* SrCaZn3 intermetallic in Cmcm, spin-orbit: if heavy: r2SCAN meta-GGA ω_log (r2SCAN, with any SOC correction) 8.5 meV, London magnetic penetration depth of the defect-free crystal (r2SCAN plus any SOC correction) 54 nm, ξ0 (clean limit, r2SCAN + any SOC correction) 368 nm, spread of the SC gap Δ(k) over the FS (r2SCAN, incl. any SOC correction) 52 %, λ⟨ω²⟩ (r2SCAN, with any SOC correction) 77 meV²
* Zr6C2N in C2/m, spin-orbit: if heavy: r2SCAN meta-GGA ω_log (r2SCAN, with any SOC correction) 19.8 meV, London magnetic penetration depth of the defect-free crystal (r2SCAN plus any SOC correction) 61 nm, ξ0 (clean limit, r2SCAN + any SOC correction) 93 nm, spread of the SC gap Δ(k) over the FS (r2SCAN, incl. any SOC correction) 40 %, λ⟨ω²⟩ (r2SCAN, with any SOC correction) 552 meV²
* TiGeSi in Cmcm, spin-orbit: if heavy: r2SCAN meta-GGA ω_log (r2SCAN, with any SOC correction) 26.2 meV, electron–phonon coupling constant times mean square phonon energy 207 meV²
* zirconium niobium carbide ZrNbC2 in R-3m, spin-orbit: if heavy: r2SCAN meta-GGA ω_log (r2SCAN, with any SOC correction) 32.3 meV, defect-free London length λL 44 nm, ξ0 (clean limit, r2SCAN + any SOC correction) 91 nm, spread of the SC gap Δ(k) over the FS (r2SCAN, incl. any SOC correction) 33 %, λ⟨ω²⟩ (r2SCAN, with any SOC correction) 1278 meV²
* YZr4N4 in C2/m, spin-orbit: if heavy: r2SCAN meta-GGA ω_log (r2SCAN, with any SOC correction) 27.4 meV, London magnetic penetration depth of the defect-free crystal (r2SCAN plus any SOC correction) 67 nm, ξ0 (clean limit, r2SCAN + any SOC correction) 42 nm, spread of the SC gap Δ(k) over the FS (r2SCAN, incl. any SOC correction) 44 %, λ⟨ω²⟩ (r2SCAN, with any SOC correction) 924 meV²
* YZr2N3 in P-3m1, spin-orbit: if heavy: r2SCAN meta-GGA ω_log (r2SCAN, with any SOC correction) 32.2 meV, London magnetic penetration depth of the defect-free crystal (r2SCAN plus any SOC correction) 41 nm, ξ0 (clean limit, r2SCAN + any SOC correction) 113 nm, spread of the SC gap Δ(k) over the FS (r2SCAN, incl. any SOC correction) 46 %, λ⟨ω²⟩ (r2SCAN, with any SOC correction) 1007 meV²
* Zr3Ru4In intermetallic in Im-3m, spin-orbit: if heavy: r2SCAN meta-GGA ω_log (r2SCAN, with any SOC correction) 18.3 meV, electron–phonon coupling constant times mean square phonon energy 62.2 meV²
* Ti2ZnN MAX phase, spin-orbit: if heavy: r2SCAN meta-GGA ω_log (r2SCAN, with any SOC correction) 18.0 meV, London magnetic penetration depth of the defect-free crystal (r2SCAN plus any SOC correction) 65 nm, ξ0 (clean limit, r2SCAN + any SOC correction) 484 nm, spread of the SC gap Δ(k) over the FS (r2SCAN, incl. any SOC correction) 224 %, λ⟨ω²⟩ (r2SCAN, with any SOC correction) 412 meV²
* scandium titanium nitride ScTi2N2 in R-3m, spin-orbit: if heavy: r2SCAN meta-GGA ω_log (r2SCAN, with any SOC correction) 32.3 meV, London magnetic penetration depth of the defect-free crystal (r2SCAN plus any SOC correction) 73 nm, ξ0 (clean limit, r2SCAN + any SOC correction) 714 nm, λ⟨ω²⟩ (r2SCAN, with any SOC correction) 600 meV²